crystal; system; theory; remark; result
the reaction SiCl3CH3* → SiCl2CH3* + Cl* on Si-terminated tetragonal WSi2(112); -; rev-vdW-DF2; not checked against measurements; ΔrE for separately adsorbed species -1.34 eV
GaMe3 adsorbed on a free sheet of graphene; coverage 0.77 per nm², intact; rev-vdW-DF2//r²SCAN+rVV10; not checked against measurements; adsorption energy (negative if bound) -0.47 eV